1. neutral Mo atom interacting with a neutral Cd atom in vacuum, lowest electronic state found, head-on collision, by centre-of-mass energy: scalar-relativistic Hartree-Fock (remark: not checked against measurements) apsis of the collision at 1000 eV 0.698 angstrom, apsis of the collision at 3000 eV 0.4952 angstrom
2. Langmuir–Hinshelwood step HI* + O* → OH* + I* on Al/Rh-terminated RhAl(110): RPBE//rev-vdW-DF2 (remark: not checked against measurements) reaction energy with each species adsorbed separately -1.41 eV
3. V$_4$Al$_{23}$ (P6$_3$/mmc): rev-vdW-DF2 formation enthalpy at 298 K including harmonic vibrational contributions -0.168 eV atom⁻¹
4. NH adsorbed on Si-terminated TiSi(210) (axes b < c < a): rev-vdW-DF2 (remark: this method missed its lab check) ΔE$_{form}$ (ref. NH$_3$(g) and H$_2$(g)) -0.94 eV
5. MoO(CH$_3$)Cl$_2$ adsorbed on the Mo(110) surface: r2SCAN+rVV10//rev-vdW-DF2 (remark: the same calculation in rev-vdW-DF2 missed its lab check; a bond is so stretched that an adsorbate may be little more than its pieces; some starts fell apart, so it may be short-lived) formation energy with Mo(s), CH$_4$(g), HCl(g), H$_2$O(g) and H$_2$(g) as reference species -4.12 eV
6. amorphous phase of In-Ga-Zn-O with 4:1:1 cation stoichiometry, O atom (neighbours Zn at 1.93 Å (which has 4 O), Zn at 1.94 Å (4 O), In at 2.01 Å (5 O), Zn at 2.16 Å (5 O)), defect-free, quenched sample 1, 1 eV broadening, energy scale calibrated to ZnO's measured peak: r2SCAN with a full core hole (remark: not checked against measurements; a learned potential made the glass) O K-edge σ$_{abs}$ at peak 1 of 3 1.04 Mb, O K-edge XAS peak cross-section (peak 2 of 3) 0.74 Mb, O K-edge XANES intensity at the top of peak 3 of 3 (as a cross section) 0.72 Mb
7. gaseous WSF4, name: tetrafluorosulfidotungsten: ωB97X-D3(BJ) Hirshfeld atomic charge of W 0.82 e, Hirshfeld atomic charge of S -0.08 e, q$_{Hirshfeld}$ per F atom -0.19 e
8. zincblende SiGe, vacancy–Sb defect pair (V$_{Ge}$–Sb$_{Si}$), an ordered alloy, net spin 0 μB at charge -1 and 1 μB at charge -2: HISS (remark: it has rearranged away from the named sites; the same atoms are lower as another defect; a lower electronic state was found; one vibration describes it poorly; such values missed their lab check) dimensionless Huang–Rhys coupling constant S for the defect relaxing in charge state -1 from its charge -2 geometry 2.4, effective mode energy in charge state -1, one-dimensional -1/-2 configuration coordinate 11 meV, dimensionless Huang–Rhys coupling constant S for the defect relaxing in charge state -2 from its charge -1 geometry 37, effective mode energy in charge state -2, one-dimensional -1/-2 configuration coordinate 10 meV, emission FWHM at 0 K for electron capture in charge state -1 0.06 eV
9. In adatom on a free-standing 1T-ZrS$_2$ monolayer containing a single top-layer S vacancy: RPBE on r2SCAN+rVV10 geometries (remark: the same calculation in r2SCAN+rVV10 missed its lab check; a site away from the opening is lower) binding strength at the deepest site, measured from the isolated atom (positive if bound) 1.68 eV, energy relative to an adatom on the pristine sheet at its deepest site 0.32 eV
10. neutral Mg atom interacting with a neutral S atom in vacuum, lowest electronic state found, head-on collision, by centre-of-mass energy: scalar-relativistic ωB97M-V (remark: not checked against measurements) apsis of the collision at 1000 eV 0.3882 angstrom, apsis of the collision at 3000 eV 0.2365 angstrom
11. neutral Mg atom interacting with a neutral Au atom in vacuum, lowest electronic state found, head-on collision, by centre-of-mass energy: scalar-relativistic r2SCAN (remark: not checked against measurements) apsis of the collision at 1 eV 1.835 angstrom, apsis of the collision at 3 eV 1.731 angstrom, apsis of the collision at 10 eV 1.536 angstrom, apsis of the collision at 30 eV 1.305 angstrom, apsis of the collision at 100 eV 1.035 angstrom, apsis of the collision at 300 eV 0.789 angstrom
12. methylated amorphous SiO2 (a model of SiOCH), with 2.8 Si-CH3 and 1.4 OH per nm², reaction O-H* + Zr(NMe2)4 → O-Zr(NMe2)3* + HNMe2 (Zr(NMe2)4 = tetrakis(dimethylamido)zirconium), 1.45 nm² cell: r2SCAN+rVV10 (remark: one patch of a glass that a learned potential made; the slab may have a lower form) final-state (FS) bond length of the new Zr–O bond 2.02 angstrom
13. the reaction CH3CCHC(CH3)O* → CH3CCHCCH3* + O* on Al/Sc-terminated Al3Sc(111): RPBE//rev-vdW-DF2 E$_{TS}$ − E$_{IS}$, with the adsorbed reactant as initial state 0.68 eV
14. Mn at the Σ3 (112)[1-10] symmetric tilt grain boundary in fcc Rh, one solute atom per 0.71 nm²: r²SCAN (remark: not checked against measurements) energy change on moving the solute from a substitutional site in bulk Rh to its most stable site on either fracture surface -0.39 eV
15. bare anatase TiO2(101), ordered monolayer of the sulfonic acid C4H10O3S (R-SO3H → RSO3* + H*, R = butyl, H* on a surface anion), 3.45 molecules per nm², 2 per cell: rev-vdW-DF2 (remark: not checked against measurements) energy change per molecule on reaction of the gas with the uncoated surface (negative if energy is released) -2.03 eV, reaction energy per unit area relative to the uncoated surface and gas-phase molecules (negative = favorable) -7.0 eV/nm²
16. alpha-aluminium oxide (R$\bar{3}$c), Os dopant on an Al site (Os$_{Al}$), net spin 1 μB at charge 0 and 0 μB at charge -1: HSE06 + one-dimensional multiphonon theory (remark: such values missed their lab check badly, and real capture can be far faster) σ$_n$ (direct multiphonon, 300 K, q = 0) 2.4e-23 cm², σ$_n$ (direct multiphonon, 150 K, q = 0) 1.6e-23 cm², σ$_n$ (direct multiphonon, 450 K, q = 0) 7.3e-23 cm², electron capture coefficient C$_n$ at 300 K by direct multiphonon capture, initial charge state 0 4.6e-16 cm³/s, E$_σ$ for electron capture near 300 K, initial charge state q = 0 0.05 eV